Computed values

SnHf3Ge2Si2O16 (P1) by MACE-MPA-0 (machine-learned potential) (remark: doubtful: the cell and its end members may not have kept one structure) → ΔH_mix relative to Sn2GeSiO8 (C2) and Hf2GeSiO8 (C2) 3.189 meV atom⁻¹